Calculated properties

(111) face of bare palladium, ordered monolayer of the thiol C6H6S (R-SH → RS* + ½ H2, R = phenyl), surface density 3.81 molecules per nm², 2 in each cell; optB88-vdW on rev-vdW-DF2 geometries (remark: not checked against measurements; r2SCAN+rVV10's magnetism here may be an artefact); monolayer formation energy per molecule from the uncoated substrate and the vapor (negative values favorable): -1.92 eV
amorphous Ga-Zn oxide (Ga:Zn = 5:1), Zn atom (bonded to 4 O; to 3 O without the defect; 3.96 Å from the defect) at an O vacancy holding two H (charge +2; as one H on metal and a hydroxyl; the missing O was bonded to 3 Ga; nearest metals Ga at 1.6 Å, Ga at 2.6 Å, Ga at 3.0 Å, Ga at 3.3 Å and Ga at 3.3 Å); HSE06 on r2SCAN geometries (remark: such values missed their lab check; a learned potential made the glass); C_Q(⁶⁷Zn): -13.3 MHz
amorphous GaZnO_x (Ga/Zn = 1/2), O atom (bonded to 4 Zn; 2.97 Å from the defect) at an O vacancy with one H 2.8 Å away (charge -1; as H on metal; the missing O was bonded to 3 Ga; the metals nearest to the vacant site are Ga at 1.5 Å, Ga at 1.6 Å, Ga at 2.5 Å, Zn at 3.3 Å and Zn at 3.7 Å); LAK on r2SCAN geometries (remark: such values missed their lab check; a learned potential made the glass; metals trap two of the electrons, and in HSE06 such forms are almost never as stable as charge +1); electric quadrupole coupling constant C_Q of the O-17 nucleus: -1.70 MHz
the reaction SiHCl3* → SiCl3* + H* on Si-terminated NbSi2(10-12) precovered with 9.1 Cl per nm², 1.53 nm² cell; r2SCAN+rVV10//rev-vdW-DF2 (remark: the same calculation in rev-vdW-DF2 missed its lab check on clean surfaces' barriers; the layer has a lower arrangement that the search missed; the surface itself rearranges; counts from the reactant's rearranged layer; the top may be too high, as its layer is in a higher form than the reactant's; the search may have missed a lower arrangement of the layer; may include a further rebuilding of the surface); transition-state energy relative to the gas-phase reactant: 1.51 eV
amorphous In2O3, In atom (neighbours O at 2.13, 2.18, 2.22, 2.40 and 2.44 Å; H at 1.81 Å; nearest metal In at 3.05 Å; 1.81 Å from the defect) at interstitial H (charge -1; as H on metal; nearest metals In at 1.8 Å, In at 2.0 Å, In at 2.9 Å, In at 3.1 Å and In at 3.1 Å); LAK on r2SCAN geometries (remark: such values missed their lab check, which had only other elements; a learned potential made the glass; usually not the lowest form at this charge; includes a lasting rearrangement of the glass); ¹¹⁵In quadrupolar coupling constant C_Q: -325 MHz; electric field gradient asymmetry parameter: 0.83
cubic As1 Ga1 [F-43m, no. 216], Ga-site B in the core of the 30° Ga-core Shockley partial, Burgers vector 1/6⟨112⟩, line along ⟨110⟩, glide plane (111), core structure: glide set, with its core atoms paired along the line, one defect per 16.0 Å of line; dielectric-dependent r2SCAN hybrid on r2SCAN geometries (remark: the same calculation in r2SCAN missed its lab check in Si); binding energy to the dislocation in charge state 0 (positive = attractive): 0.38 eV
clean TiN(100), Sn atom (bonded to 4 Cl) of intact adsorbed SnCl4, surface concentration Γ = 0.86 nm⁻²; r2SCAN+rVV10; bond distance R(Sn–Cl): 2.64 Å; height z (z = 0 at the top heavy atom of the adsorbate-free surface): 3.6 Å
zircon (ZrSiO4), Y(Zr)–Y(Zr) pair, charge -1, spin 1/2, about Cs symmetry, nucleus: O with 1 Si at 1.61 Å, 1 Y at 2.23 Å and 1 Zr at 2.23 Å, 2.97 Å from the atom with the most spin, mean of 2 alike; r2SCAN on HSE06 geometries (remark: the sign means little, as η is near 1); CQ(¹⁷O): -2.26 MHz
orthorhombic Pt1 Si1 [Pnma, no. 62], MnP-type, b < a < c, (101)[010] shear, all other stress components relaxed; r²SCAN (remark: in r2SCAN the structure is unstable, or nearly so, even before it's strained); strain normal to the shear plane at 1.4% shear strain: 0.0 %; strain normal to the shear plane at 3.5% shear strain: 0.0 %; strain normal to the shear plane at 7% shear strain: 0.0 %; strain normal to the shear plane at 10.5% shear strain: 0.0 %; strain normal to the shear plane at 12.2% shear strain: 0.1 %; strain normal to the shear plane at 14% shear strain: 0.5 %
orthorhombic Si1 Ti1 [Pnma, no. 62], Li diffusing by the vacancy mechanism, replacing silicon, paired with a silicon vacancy, with b < c < a; PBEsol on r2SCAN geometries (remark: the same calculation in r2SCAN missed its lab check); activation energy of diffusion at a fixed vacancy concentration: 2.42 eV
wurtzite GaN [P63mc], Mn on Ga's site next to interstitial F, charge 0, spin 3/2, about Cs symmetry, nucleus: N with 3 Ga at 1.93 to 2.05 Å and 1 Mn at 1.97 Å, 1.97 Å from the atom with the most spin, mean of 2 alike; HSE06; local p-channel spin population (PAW-sphere projection): -0.121 electrons
non-crystalline InGaZnO4 carrying 6.9 OH per nm² of surface, adsorbed product of the step O-H* + O-AlEt2* → (O)2AlEt* + C2H6 (earlier: AlEt3 monomer binds at O-H and loses Et as C2H6), surface concentration Γ = 0.86 nm⁻²; r2SCAN on r2SCAN+rVV10 geometries (remark: one small patch, and a learned potential made the glass; the surface is metastable, as it has a lower form; the product may have lower forms); vacuum-level shift upon adsorption (vs. the adsorbate-free surface): 0.18 eV
a free-standing (011) film of 8 cation layers cut from polar orthorhombic (Pca21) Hf0.5Zr0.5O2, polar axis c, Hf and Zr in alternate planes, bare; r2SCAN on r2SCAN+rVV10 geometries (remark: not checked against measurements; it may have no barrier to the lower form; only metastable); E_vac(P+ face) − E_vac(P− face): -1.74 eV
surface reaction TiCl3_ads → TiCl2_ads + Cl_ads on Ti5Si3(0001), Si/Ti termination; r2SCAN+rVV10//rev-vdW-DF2 (remark: this method puts whole depositions too far uphill; run without spin, with rev-vdW-DF2's change with spin added; the program warned about an electronic state); reaction energy with each species adsorbed separately: -0.56 eV
wurtzite-type ZnO(0001) capacitor with C-terminated TaC(111) electrodes at zero bias, 8 cation layers thick, rock-salt TaC strained to match the film, abrupt interfaces, single domain; PBEsol with a finer k-mesh on r2SCAN+rVV10 geometries (remark: the same calculation in HSE06 missed its lab check; carriers spilled into the film in r2SCAN+rVV10, so barriers and fields reflect a pinned band edge, not the interface); EC − EF at the interface that the polarisation points away from: -1.20 eV; electron barrier height for polarization directed toward the interface: 0.30 eV; hole injection barrier at the electrode from which the polarization points away: 1.90 eV; EF − EV at the interface that the polarisation points towards: 0.40 eV
tetragonal Hf1 O4 Si1 [I41/amd, no. 141], Cu(Hf), charge 0, spin 3/2, about Cs symmetry, nucleus: Hf with 8 O at 2.08 to 2.27 Å, 3.85 Å from the atom with the most spin; r2SCAN on HSE06 geometries (remark: a lower, rearranged state exists; the ground state is unsure); integrated spin magnetization in the atom's Voronoi volume: -0.009 electrons
Hf at the Mo(110)/α-Al2O3(0001) coincidence interface with Al-terminated α-Al2O3, lowest-energy interstitial site, 1 solute per 0.77 nm², 11:4 surface-cell coincidence, twist 7.1°, Al2O3 strain 2.4% and -3.9%; r²SCAN (remark: not checked against measurements; an idealized interface, with no sites tried inside the Al2O3; the cell's two interfaces act on each other across the thin layer); segregation energy ΔE_seg from a bulk Mo substitutional site (negative if bound): -0.86 eV
NbP [I41md], free-standing 0.67 nm thick (100) film, 4 atomic layers, with 2.6 O atoms/nm² adsorbed in an ordered layer on the top face, 300 K, current along [001]; r²SCAN (remark: not checked against measurements; magnetic here, unlike the bulk, perhaps spuriously; functionals differ widely on its moments); width-normalized ballistic conductance at ΔEF = -0.2 eV: 1.36 G₀/nm; width-normalized ballistic conductance at ΔEF = -0.1 eV: 1.83 G₀/nm; width-normalized ballistic conductance at ΔEF = +0.1 eV: 1.98 G₀/nm; width-normalized ballistic conductance at ΔEF = +0.2 eV: 1.67 G₀/nm
As on W's site in free-standing monolayer 2H-WSe2; HSE06 (remark: a charge is only barely stable); most positive stable charge state: 1 e; smallest stable q (signed): -1 e
polar o-phase (Pca21) ZrO2 (100) film with 6 layers of metal ions and vacuum on both sides, polar axis c, 1×2 cell, bare, doped with 1 N for O and 1 F for O per 51 Å² cell, dopants in the middle layers; LDA on r2SCAN+rVV10 geometries (remark: not checked against measurements; the doped film is only metastable); N solution energy with HF and NH3 as sources and H2O as sink: 1.797 eV per N; absolute change on doping in the vacuum-level difference between the two faces: 0.13 eV
amorphous In-Zn oxide (In:Zn = 1:1), O atom (neighbours Zn at 1.93 Å (which has 4 O), Zn at 2.04 Å (4 O), In at 2.21 Å (5 O), In at 2.47 Å (6 O); 2.46 Å from the defect) at an O vacancy (charge 0; the missing O was bonded to 2 In and 2 Zn; nearest metals Zn at 1.7 Å, In at 1.8 Å, In at 2.1 Å, Zn at 2.3 Å and Zn at 3.0 Å), 1 eV broadening, energy scale calibrated to ZnO's measured peak; r2SCAN with a full core hole (remark: such values missed their lab check; a learned potential made the glass); O K-edge absorption threshold (taken at a cross-section of 0.25 Mb): 531.59 eV; centre of gravity of the oxygen K-edge X-ray absorption spectrum over 528–548 eV: 537.97 eV; energy position of peak 1 of 2 in the O K-edge X-ray absorption near-edge structure: 533.0 eV; O K-edge photoabsorption peak location (no. 2 of 2): 538.0 eV
the third transition state in the aqueous cleavage of the Si-O bond of Si(OH)F2-OH by water, 3 further explicit waters, in pure water, associative path; at this point: H transfer; B3LYP-D4/C-PCM; interatomic distance r(Si-O) for the bond to the departing group: 1.798 Å; magnitude of the imaginary wavenumber: 506 1/cm
clean (0001) surface of ruthenium, band of the Ru-F stretch of F bonded to Ru and W (mixed with the skeletal bend at W bonded to five F and three Ru; one mode per cell) at the reacting site after the step WF6 → WF5* + F*, cell area 1.0 nm²; rev-vdW-DF2 (remark: the product may have lower forms); avg. bond length (stretching bonds): 2.260 Å
first intermediate in the aqueous cleavage of the Si-Si bond of Si(OH)3-SiH2PH2 (a cluster model of phosphorus-doped silicon) by HF, 3 further explicit waters, etchant at 1 mol/L, associative path; at this point: adduct; B3LYP-D4/C-PCM; Si-Si bond distance (bond to the leaving group): 2.351 Å; Si–F bond distance (new bond): 1.760 Å; angle between the newly formed bond and the leaving-group bond: 88 °